Simulation summary

V_O defect in the interface region of a-ZrO2 on a-Al2O3, site with 1 Al and 2 Zr neighbors in amorphous Al2O3, 0.3 Å away from interface 2 by HISS (remark: one site in one model; one charge is only metastable; the defect moves or rebonds away from this site; not converged with the cell's size; a lower structure may be missing; the same calculation in HSE06 missed its lab check) -> transition level above valence band of amorphous ZrO2 (+2/+1) 6.44 eV